First-principles data

compound	symmetry	system	method	remark	result
Cd₄SSe₄Zn(11-20)	R3m, no. 160	d_slab = 6.3 Å	DFT (LDA)	doubtful: it includes the strain energy of another functional's geometry	γ_surf 0.5 J/m²
Co₈NbTa₂Ti	Pmm2, no. 25	-	TM	-	near-Fermi-level density of states (DOS, window half-width ≈ 0.4 eV) 1.462 states/eV per atom; spin polarisation of the electronic states near the Fermi level -20.07 %; largest on-site spin moment 0.613 Bohr magnetons
Au₄Sc(001)	I4/m, no. 87	d_slab = 4.0 Å	r²SCAN+SOC	-	workfunction 4.5 eV
AgAl₃Ge₂Y₃	P31m, no. 157	neutral vacancy on the Ge sublattice, 27 atoms/cell	DFT-PBEsol	-	near-Fermi-level density of states (DOS, window half-width ≈ 0.4 eV) 0.449 states/eV per atom
CsCrTe2	R-3m	-	DFT-HSE06	-	net magnetization 0.8 μ_B/atom
AsNb₂P	C2, no. 5	neutral vacancy on the As sublattice (site 2 of 2), 36 atoms/cell	BEEF-vdW	-	calculated HOMO-LUMO gap 0.000 eV
fcc ruthenium metal(110)	-	d_slab = 4.0 Å	AM05	-	near-Fermi-level density of states (DOS, window half-width ≈ 0.2 eV) 1.560 states/eV per atom
indium(I) selenide	P6₃/mmc, no. 194	neutral vacancy on the Se sublattice, supercell size: 24 atoms, chemical potential limit: In-rich	DFT-PBEsol	-	E_f 1.0 eV